DFT results

CoCu (Amm2) was studied in MACE-MPA-0 (machine-learned potential), where its compression modulus equals 153 GPa.

Within PBEsol, GaMoRh6 (P4/mmm) is found to have a compression modulus of 274 GPa.

MoNbPdZr (F-43m) was studied in HSE06, where its compression modulus equals 189 GPa.

Within PBEsol, As2CuLiSr2 (P-6m2) is found to have a compression modulus of 53 GPa.

Hf3TiC4 (Pmmm) was studied in PET-OMat-S (machine-learned potential), where its compression modulus equals 232 GPa.

Sc3Ru2Cu (Cmmm) was studied in PET-OMat-S (machine-learned potential), where its compression modulus equals 118 GPa.

Within PET-OMat-S (machine-learned potential), As4Ca3Cu2Mg2 (P-3m1) is found to have a compression modulus of 56 GPa.

Within PBEsol, CaO2P2Sc2Sr (Pm) is found to have a compression modulus of 55 GPa.

MoSe8Ta2W (P3m1) was studied in rVV10, where its compression modulus equals 49 GPa.

Within PET-OMAD-S (machine-learned potential), SeTe5 (P1) is found to have a compression modulus of 27 GPa.

BaSSe2 (P-42_1m) was studied in HISS, where its compression modulus equals 34 GPa.

Cd2Te5Zn3 (I-4m2) was studied in PBEsol, where its compression modulus equals 46 GPa.

CuEuIrZn (R3m) was studied in r2SCAN, where its compression modulus equals 72 GPa.

Within PBEsol, CdMgSeTe2Zn (C2) is found to have a compression modulus of 45 GPa.

Within PET-OMat-S (machine-learned potential), Hf3Ta5V4 (I4mm) is found to have a compression modulus of 148 GPa.

HfMo2N4Ti (P2/m) was studied in PET-MAD-S 1.6 (machine-learned potential), where its compression modulus equals 272 GPa.